Br3 In2 Na1 in C2/c, No. 15, C2 atomic arrangement with 56% mixed pairs | EV93 | orientationally averaged electronic relative permittivity εr,∞ 4.391 | mean long-wavelength refractive index 2.095
Li10 O9 Zn4 in P42/nmc, No. 137, +0.5% (001) biaxial strain | HSE06 | lattice strain Δd/d0 of the (001) planes -0.375 %
tetragonal perovskite SrHfO3 | SCAN+rVV10 | atomic volume 13.4 Å^3/atom
As2 Pd5 Sn1 in Immm, No. 71 | HSE12s | atomic volume 16.7 Å^3/atom
Ag1 Al3 Co1 Hf3 Pd1 in P-6, No. 174 | PET-OMat-S (machine-learned potential) | shear modulus (VRH average) 53.55 GPa | aggregate Young's modulus Y (VRH) 140.7 GPa | C11 198.1 GPa | C12 74.50 GPa | C13 112.6 GPa | C33 142.8 GPa
Cr4 W5 in I4/mmm, No. 139 | r2SCAN | density of electronic states g(E) within roughly 0.2 eV on either side of the Fermi level 0.490 states/eV per atom
Ni7Pb in P-6m2 | GAM | magnetization M 0.41 μ_B/atom
Ag1 Cd4 Cu1 in C2/m, No. 12, lattice parameters set to AgCuZn4 values | r2SCAN | density of electronic states g(E) within roughly 0.2 eV on either side of the Fermi level 0.183 states/eV per atom
Ir1 Li4 O4 in I4/m, No. 87 | BEEF-vdW (remark: not the ground state) | magnetization M 0.33 μ_B/atom
Cu1 Ge3 Sc2 in P-6m2, No. 187 | N12 | ΔHf -0.55 eV per atom
Cr6 Hf1 P4 in P-6m2, No. 187 | vdW-DF3-opt1 | atomic volume 12.2 Å^3/atom
AgI3 in R-3m | r2SCAN | atomic volume 39.7 Å^3/atom
Ru5 Si3 in Cmmm, No. 65 | r2SCAN-L | density of electronic states g(E) within roughly 0.2 eV on either side of the Fermi level 0.648 states/eV per atom | spin polarisation of the electronic states near the Fermi level -40.86 % | highest spin moment of any atom 0.814 μB
Pt4 Sc5 Sn1 in P4/mmm, No. 123, [100] axis strained by +2.4%, remaining dimensions unchanged | r2SCAN | average distance from each atom to its closest neighbor 2.895 Å | shortest bond length from Sc to its first coordination sphere 2.851 Å | distance from Sc to its farthest first-shell neighbor 3.348 Å
HfSn2S3Se3 in R3 | r2SCAN+rVV10 | electron effective mass 0.49 m₀
Be2 Cd3 Se2 Te3 in R3m, No. 160 | PET-OMat-S (machine-learned potential) | shear modulus (VRH average) 16.88 GPa | aggregate Young's modulus Y (VRH) 44.91 GPa | C11 60.73 GPa | C12 33.23 GPa | C13 30.11 GPa | C33 95.41 GPa
Mo1 O6 W1 in P4mm, No. 99, -3% (001) biaxial strain | vdW-DF (remark: without LO-TO splitting) | highest optical phonon frequency at Γ 1035 cm-1
Al1 B1 Fe6 Ga1 in P-6, No. 174, FM ordering | MS-PBEl | ΔHf -0.20 eV per atom
Ni2 Sn1 Zr1 in P63/mmc, No. 194 | SevenNet-l3i5 (machine-learned potential) (remark: without LO-TO splitting) | highest optical phonon frequency at Γ 194 cm-1
Mg6 Pt1 Rh2 in P-3m1, No. 164 | SCAN (remark: doubtful: it includes the strain energy of another functional's geometry) | ΔHf -0.56 eV per atom
Ge2 Pd5 Sr1 in Immm, No. 71 | PET-OMat-S (machine-learned potential) | atomic volume 18.4 Å^3/atom
6H-SiC in P63mc, started as P63mc | r2SCAN | static dielectric constant 9.9 [expt.: static permittivity = 9.66 (6H)]
Co2 Sb2 Zr1 in P-3m1, No. 164, at a pressure of 3 GPa | AM05 | atomic volume 17.3 Å^3/atom
FeGaAl in I4mm | HSE06 | cell parameter a 3.001 Å | unit cell dimension c 8.304 Å | density 6.775 g/cm3 | average distance from each atom to its closest neighbor 2.474 Å | shortest bond length from Ga to its first coordination sphere 2.499 Å | distance from Ga to its farthest first-shell neighbor 3.001 Å